Computed values

Y2GaAl2 [C2/m] | r2SCAN meta-GGA | Ga–Al nearest-neighbor distance: 2.59 Å | Y–Al nearest-neighbor distance: 3.06 Å
Zr4TaIn3 [I4/mmm] | r2SCAN meta-GGA | Zr–In nearest-neighbor distance: 3.00 Å | Zr–Ta nearest-neighbor distance: 3.00 Å
Ta3WMn8 [P1] | r2SCAN meta-GGA | distance between nearest manganese atoms: 2.35 Å | Ta–Mn nearest-neighbor distance: 2.75 Å | W–Mn nearest-neighbor distance: 2.75 Å
NdNiGa2 [Cmmm] | r2SCAN meta-GGA | Ni–Ga nearest-neighbor distance: 2.38 Å | Nd–Ga nearest-neighbor distance: 3.17 Å
Pd13Sb2 [P-1] | r2SCAN meta-GGA | Pd–Sb nearest-neighbor distance: 2.68 Å | distance between nearest palladium atoms: 2.75 Å
tetragonal MgMnNi2C [P4/mmm] | r2SCAN meta-GGA | Mn–C nearest-neighbor distance: 1.91 Å | Ni–C nearest-neighbor distance: 1.93 Å | Mg–Ni nearest-neighbor distance: 2.72 Å
monoclinic CsTlGeO4 [P2_1/m] | r2SCAN meta-GGA | Ge–O nearest-neighbor distance: 1.74 Å | Tl–O nearest-neighbor distance: 2.21 Å | Cs–O nearest-neighbor distance: 2.87 Å
orthorhombic UPd2Ga [Pnma] | r2SCAN meta-GGA | Pd–Ga nearest-neighbor distance: 2.55 Å | U–Ga nearest-neighbor distance: 3.03 Å
monoclinic Na2Pb3NpSe6 [C2/m] | r²SCAN+rVV10 | Np–Se nearest-neighbor distance: 2.82 Å | Na–Se nearest-neighbor distance: 2.98 Å | Pb–Se nearest-neighbor distance: 2.98 Å
Ag2Cu4F9 [P-1] | r²SCAN+U | Cu–F nearest-neighbor distance: 1.87 Å | Ag–F nearest-neighbor distance: 2.30 Å
monoclinic Ca2YTcO6 [P2_1/c] | r2SCAN meta-GGA | Tc–O nearest-neighbor distance: 1.95 Å | Y–O nearest-neighbor distance: 2.20 Å | Ca–O nearest-neighbor distance: 2.33 Å
tetragonal Sr2Ag3ZnGe4 [P-4m2] | r2SCAN meta-GGA | Ag–Ge nearest-neighbor distance: 2.58 Å | Zn–Ge nearest-neighbor distance: 2.63 Å | Sr–Ge nearest-neighbor distance: 3.35 Å
La8AgIn2 [Immm] | r2SCAN meta-GGA | La–Ag nearest-neighbor distance: 3.09 Å | distance between nearest lanthanum atoms: 3.23 Å | La–In nearest-neighbor distance: 3.38 Å
tetragonal Li2HfAl9 [P4/mmm] | r2SCAN meta-GGA | distance between nearest aluminum atoms: 2.81 Å | Li–Al nearest-neighbor distance: 2.82 Å | Hf–Al nearest-neighbor distance: 2.83 Å
monoclinic Sc8Zr2In [C2/m] | r2SCAN meta-GGA | Sc–Zr nearest-neighbor distance: 3.12 Å | distance between nearest scandium atoms: 3.17 Å | Sc–In nearest-neighbor distance: 3.18 Å
La6In2N [Fm-3m] | r2SCAN meta-GGA | La–N nearest-neighbor distance: 2.51 Å | La–In nearest-neighbor distance: 3.64 Å
monoclinic Ag2Pb3Se4 [C2/m] | r²SCAN+rVV10 | Ag–Se nearest-neighbor distance: 2.70 Å | Pb–Se nearest-neighbor distance: 2.92 Å
orthorhombic Ba3Fe3O8 [Amm2] | r²SCAN+U | Fe–O nearest-neighbor distance: 1.84 Å | Ba–O nearest-neighbor distance: 2.73 Å
monoclinic KNpVO6 [C2] | r2SCAN meta-GGA | V–O nearest-neighbor distance: 1.70 Å | Np–O nearest-neighbor distance: 1.78 Å | K–O nearest-neighbor distance: 2.75 Å
Sr2NpTiO6 [C2/m] | r²SCAN+U | Ti–O nearest-neighbor distance: 1.98 Å | Np–O nearest-neighbor distance: 2.22 Å | Sr–O nearest-neighbor distance: 2.51 Å
orthorhombic Li5NI2 [Immm] | r2SCAN meta-GGA | Li–N nearest-neighbor distance: 1.91 Å | Li–I nearest-neighbor distance: 2.89 Å
monoclinic BaCeBeSe4 [P2_1/m] | r²SCAN+rVV10 | Be–Se nearest-neighbor distance: 2.21 Å | Ce–Se nearest-neighbor distance: 2.92 Å | Ba–Se nearest-neighbor distance: 3.23 Å
orthorhombic BaCoGe2 [Cmcm] | r2SCAN meta-GGA | Co–Ge nearest-neighbor distance: 2.45 Å | Ba–Ge nearest-neighbor distance: 3.32 Å
rhombohedral Sc2MgAu4Zn [R-3m] | r2SCAN meta-GGA | Sc–Au nearest-neighbor distance: 2.82 Å | Mg–Au nearest-neighbor distance: 2.83 Å | Au–Zn nearest-neighbor distance: 2.86 Å